LiBa2AuSb2 (P-6m2) by r²SCAN+rVV10 -> net spin moment 0.00 μB per atom
Mn2O(PO4) (C2/c) by r²SCAN+U -> net spin moment 0.00 μB per atom
LuRhGe (Pnma) by GGA-PBE -> net spin moment 0.00 μB per atom
Na3AuSe2 (R-3c) by r²SCAN -> net spin moment 0.00 μB per atom
CuNb2O6 (P21/c) by r²SCAN (remark: the magnetic order is undecided) -> net spin moment 0.00 μB per atom
TlLaMo2O8 (I-4) by r²SCANh -> net spin moment 0.00 μB per atom
NaCr2F6 (Cccm) by r²SCAN+U (remark: the magnetic order is undecided) -> net spin moment 0.33 μB per atom
Hf3Ni3SbAs3 (R3c) by r²SCAN -> net spin moment 0.00 μB per atom
BaYbP2O6 (P312) by r²SCAN+rVV10 -> net spin moment 0.00 μB per atom
Cs2PtI4 (P4/mmm) by r²SCAN+rVV10 -> net spin moment 0.00 μB per atom
CuAl2-type Ta2Ni by GGA-PBE -> net spin moment 0.00 μB per atom
KAuSn2 (I-42m) by r²SCAN+rVV10 -> net spin moment 0.00 μB per atom
tristrontium uranate (P21/c) by r²SCAN+rVV10 -> net spin moment 0.00 μB per atom
La6Pb2CN (Fm-3m) by r²SCAN -> net spin moment 0.00 μB per atom
Ti2Fe3Sb2 (R3m) by r²SCAN+rVV10 -> net spin moment 0.00 μB per atom
RbVN2 (I-42d) by GGA-PBE -> net spin moment 0.00 μB per atom
ordered Mg0.75Cd0.25S (I-42m) by HSEsol -> net spin moment 0.00 μB per atom
Ca2MgGe2 (P4/mbm) by GGA-PBE -> net spin moment 0.00 μB per atom
MgBe2BP2O8(PO4) (C2) by HSE06 -> net spin moment 0.00 μB per atom
YOs4B4 (P42/n) by r²SCAN -> net spin moment 0.00 μB per atom
NiS3 (P1) by GGA-PBE -> net spin moment 0.00 μB per atom
Lu5Re2O12 (C2/m) by r²SCAN -> net spin moment 0.00 μB per atom
U2Ni3Be (P63/mmc) by r²SCAN -> net spin moment 0.00 μB per atom
CsCa4Bi3 (P4/mmm) by GGA-PBE -> net spin moment 0.00 μB per atom